Computed values

Compound & Space group & Case & Theory & Remark & Result \\
\hline
AlAs (aluminum arsenide) & - & C_{As} & r²SCAN & - & nearest-neighbor C-Al distance (charge state -1) 2.04 Å; C dopant offset from the lattice site at q = -1 0.01 Å \\
YAl₃N₄ & No. 8 & C_{N}, ordered alloy structure, 2a position with a local environment of 2 Al and 2 Y, site–neighbour distances averaging 1.99 Å & HSE & this charge state isn't settled & nearest-neighbor C-Al distance (charge state 0) 1.93 Å; C dopant offset from the lattice site at q = 0 0.04 Å; nearest-neighbor C-Al distance (charge state -1) 1.89 Å; C dopant offset from the lattice site at q = -1 0.11 Å \\
magnesium aluminate spinel & No. 227 & C_{O} & HSE & this charge state isn't settled & nearest-neighbor C-Al distance (charge state 0) 2.02 Å; C dopant offset from the lattice site at q = 0 0.09 Å; nearest-neighbor C-Al distance (charge state -1) 1.94 Å; C dopant offset from the lattice site at q = -1 0.05 Å; nearest-neighbor C-Al distance (charge state -2) 1.89 Å; C dopant offset from the lattice site at q = -2 0.09 Å \\